DFT results

Within r²SCAN ΔSCF on r²SCAN+rVV10 geometries, a Ga atom (bonded to 3 C, and to O of the surface) of intact adsorbed GaMe3 on TiN(111), with a full layer of O in the places of the next N, and H on one O in three (coverage 1.08 per nm²) (remark: not checked against measurements; an idealized termination) is found to have an initial-state part of the Ga 2p3/2 shift (relative to Ga bonded to 3 C in gaseous GaMe3, after adding the adsorbate-free surface's work function) of -1.19 eV.